Formula, Space group, Case, Functional, Remark, Result
PTO (PbTiO₃), Pmm2, "N-for-O substitution (N_O) (site 1 of 3), under +0.75% of biaxial strain in the (100) plane, 1 in 18", PBEsol, -, net spin moment of the cell 0.938 μB
ordered YTa₀.₅Nb₀.₅O₄, C2, "neutral Nb antisite on the Y site (Nb_Y) (site 2 of 2), 24-atom cell", LDA, -, net spin moment of the cell 2 μB; largest spin moment on one atom 1.263 μB
α-gallium nitride, -, "neutral vacancy on the Ga sublattice (V_Ga), 36-atom cell", r²SCAN, -, net spin moment of the cell 3 μB; largest spin moment on one atom 0.277 μB
Ga3V3N8, Pm, "neutral N vacancy (site 5 of 8), 28-atom cell", PBEsol, -, net spin moment of the cell 0.999 μB; largest spin moment on one atom 0.362 μB
Li₄H₃ZnN₃, Imm2, "C-for-N substitution (C_N) (site 1 of 2), 16.7% C", PBE, -, net spin moment of the cell 1 μB; largest spin moment on one atom 0.327 μB
Cu2ZnGeTe4, I-4, "neutral Ge-on-Zn antisite, under +0.8% of biaxial strain in the (001) plane, 40-atom cell", LDA, "doubtful: the moment doesn't fit the electron count, so bands are partly filled on this k-mesh", net spin moment of the cell 0.706 μB; largest spin moment on one atom 0.066 μB
Si₅C₃, P-43m, "Mn-for-Si substitution (Mn_Si) (next to 4 Si), 1 in 20", r²SCAN, "doubtful: the moment doesn't fit the electron count, so bands are partly filled on this k-mesh", net spin moment of the cell 1.963 μB; largest spin moment on one atom 2.288 μB
ZnPb₂O₃, P4mm, "Ag-for-Zn substitution (Ag_Zn) (site 1 of 2), 1 in 4", r²SCAN, doubtful, net spin moment of the cell 0.375 μB; largest spin moment on one atom 0.153 μB